| crystal | system | method | remark | result |
|---|---|---|---|---|
| amorphous SiO2 with 4.1 OH per nm² | C atom (in C4H12NSi; bonded to N and 3 C) of the adsorbed product of the step O-H* + SiH2(NHtBu)2 → O-SiH2(NHtBu)* + tBuNH2, coverage 0.69 per nm² | r2SCAN on r2SCAN+rVV10 geometries | one small patch, and a learned potential made the glass; the surface is metastable, as it has a lower form; the product may have lower forms | Bader effective charge of carbon in the ground state 0.35 e; Bader atomic charge q(C) in the core-hole final state, hole charge counted -0.73 e; gain in QTAIM electron population of the adsorbate due to the core hole (exaggerates the charge transfer) 0.08 |
| Ru(0001), with a quarter layer of O in hcp hollows (2×2) | C atom (in C4H12N2Si; bonded to 3 H and N; C-N 1.46 Å; one of 2 alike) of reacted SiH2(NMe2)2 (split into C4H12N2Si (on O and Ru) and 2 × H (on Ru)), coverage 0.99 per nm² | r2SCAN on r2SCAN+rVV10 geometries | other products may be lower; the hole is probably overscreened in this small cell | Bader atomic charge q(C) in the core-hole final state, hole charge counted -0.77 e; gain in QTAIM electron population of the adsorbate due to the core hole (exaggerates the charge transfer) 0.40 |
| hydroxyl-covered (0001) face of alpha-Al2O3 bearing 15.3 bridged OH groups per square nanometre | C atom (in C3H8HfN; bonded to 3 H and N) of the adsorbed product of the step O-H* + (O)2Hf(NEtMe)2* → (O)3Hf(NEtMe)* + HNEtMe (earlier: Hf(NEtMe)4 binds at O-H and loses NEtMe as HNEtMe, then the grafted group loses NEtMe as HNEtMe to another O-H), coverage = 0.73/nm2 | r2SCAN on r2SCAN+rVV10 geometries | the product may have lower forms | Bader effective charge of carbon in the ground state 0.36 e; Bader atomic charge q(C) in the core-hole final state, hole charge counted -0.75 e; gain in QTAIM electron population of the adsorbate due to the core hole (exaggerates the charge transfer) 0.16 |
| Si(100)-(2×1), with one Cl on each dimer atom | C atom (in C6H10; bonded to 2 H and 2 C; one of 2 alike) of reacted 3-hexyne (turned into C6H10Cl (with Cl from the slab, on Si)), coverage 0.85 per nm² | r2SCAN on r2SCAN+rVV10 geometries | other products may be lower | Bader effective charge of carbon in the ground state 0.04 e; Bader atomic charge q(C) in the core-hole final state, hole charge counted -1.07 e; gain in QTAIM electron population of the adsorbate due to the core hole (exaggerates the charge transfer) 0.28; range of initial-state C 1s core-level shifts among like atoms (max − min) 0.16 eV |
| pristine Mo(110) | C atom (in C4F4; bonded to 2 F and C, and to Mo of the surface) of reacted hexafluorobutadiene (split into C4F4 (on Mo) and 2 × F (on Mo)), coverage = 0.89/nm2 | r2SCAN on r2SCAN+rVV10 geometries | other products may be lower | Bader effective charge of carbon in the ground state 0.72 e; Bader atomic charge q(C) in the core-hole final state, hole charge counted -0.04 e; gain in QTAIM electron population of the adsorbate due to the core hole (exaggerates the charge transfer) 0.89 |
| pristine Ir(111) | C atom (bonded to H, 2 C and Co; one of 5 alike) of intact adsorbed CoCp2, coverage = 0.98/nm2 | r2SCAN on r2SCAN+rVV10 geometries | partly dissociated, with a bond stretched by over 18% | Bader effective charge of carbon in the ground state -0.11 e; Bader atomic charge q(C) in the core-hole final state, hole charge counted -1.21 e; gain in QTAIM electron population of the adsorbate due to the core hole (exaggerates the charge transfer) 0.91; range of initial-state C 1s core-level shifts among like atoms (max − min) 0.39 eV |